DFT results

[HSE06+D3(BJ)] Cu₂ThBr₆ (space group #162) (remark: doubtful: the cell is unstable against strain in DFT): c44 = 6.99 GPa, Voigt-Reuss-Hill Poisson ratio ν_VRH = 0.354
[DFT (PBEsol)] CdIn₂PbO₆ (space group #148): c44 = 37.47 GPa, Voigt-Reuss-Hill Poisson ratio ν_VRH = 0.321, polycrystalline longitudinal elastic wave velocity v_l = 4.888 km s⁻¹, transverse wave speed c_T in a polycrystalline solid = 2.512 km s⁻¹, θ_D^el = 345.4 K
[PET-MAD-S 1.6 (machine-learned potential)] V₄LiCuC₂ (space group #187): c44 = 21.24 GPa, Voigt-Reuss-Hill Poisson ratio ν_VRH = 0.311
[EAM (force field)] Mo₂Co₃Ag (space group #187): c44 = 37.16 GPa, Voigt-Reuss-Hill Poisson ratio ν_VRH = 0.390, polycrystalline longitudinal elastic wave velocity v_l = 4.215 km s⁻¹, transverse wave speed c_T in a polycrystalline solid = 1.791 km s⁻¹, θ_D^el = 249.4 K
[PET-OMAD-S (machine-learned potential)] CsAlSi (space group #187): c44 = 10.78 GPa, Voigt-Reuss-Hill Poisson ratio ν_VRH = 0.232, polycrystalline longitudinal elastic wave velocity v_l = 4.105 km s⁻¹, transverse wave speed c_T in a polycrystalline solid = 2.425 km s⁻¹, θ_D^el = 252.8 K
[PET-OMat-S (machine-learned potential)] Sn₃Ge₂SiN₈ (space group #160): c44 = 118.9 GPa, Voigt-Reuss-Hill Poisson ratio ν_VRH = 0.214, hardness (Vickers, empirical estimate) = 20.16 GPa, polycrystalline longitudinal elastic wave velocity v_l = 7.468 km s⁻¹, transverse wave speed c_T in a polycrystalline solid = 4.503 km s⁻¹, θ_D^el = 655.6 K
[PET-OMAD-S (machine-learned potential)] HgGaSe₂ (space group #166): c44 = 21.46 GPa, Voigt-Reuss-Hill Poisson ratio ν_VRH = 0.344, polycrystalline longitudinal elastic wave velocity v_l = 3.403 km s⁻¹, transverse wave speed c_T in a polycrystalline solid = 1.660 km s⁻¹, θ_D^el = 200.4 K
[DFT (LDA)] IrCuAl₂ (space group #225): c44 = 111.7 GPa, Voigt-Reuss-Hill Poisson ratio ν_VRH = 0.378
[SevenNet-0 (machine-learned potential)] B3GaN4 (space group P3m1): c44 = 121.6 GPa, Voigt-Reuss-Hill Poisson ratio ν_VRH = 0.291, hardness (Vickers, empirical estimate) = 22.83 GPa, polycrystalline longitudinal elastic wave velocity v_l = 10.61 km s⁻¹, transverse wave speed c_T in a polycrystalline solid = 5.760 km s⁻¹, θ_D^el = 990.6 K
[DFT (PBEsol)] In₅AlAs₂Sb₄ (space group #156): c44 = 20.33 GPa, Voigt-Reuss-Hill Poisson ratio ν_VRH = 0.297, hardness (Vickers, empirical estimate) = 3.397 GPa, polycrystalline longitudinal elastic wave velocity v_l = 3.783 km s⁻¹, transverse wave speed c_T in a polycrystalline solid = 2.034 km s⁻¹, θ_D^el = 214.1 K
[PET-OMAD-S (machine-learned potential)] CuMg₂AlS₄ (space group #82): c44 = 34.61 GPa, Voigt-Reuss-Hill Poisson ratio ν_VRH = 0.346, polycrystalline longitudinal elastic wave velocity v_l = 6.066 km s⁻¹, transverse wave speed c_T in a polycrystalline solid = 2.945 km s⁻¹, θ_D^el = 361.9 K
[MACE-MPA-0 (machine-learned potential)] Hf2PtNiGe2 (space group R3m): c44 = 58.07 GPa, Voigt-Reuss-Hill Poisson ratio ν_VRH = 0.330, polycrystalline longitudinal elastic wave velocity v_l = 4.590 km s⁻¹, transverse wave speed c_T in a polycrystalline solid = 2.313 km s⁻¹, θ_D^el = 293.4 K